formula & symmetry & case & method & remark & ⁵³Cr quadrupolar coupling constant CQ [MHz] \\
\hline
rutile TiO2 & P42/mnm & Cr on Ti's site, charge -1, spin 3/2, about D2h symmetry, nucleus: Cr with 6 O at 1.98 to 2.00 Å, part of the defect and with the most spin & r2SCAN on HSE06 geometries & not checked against measurements & -2.99 \\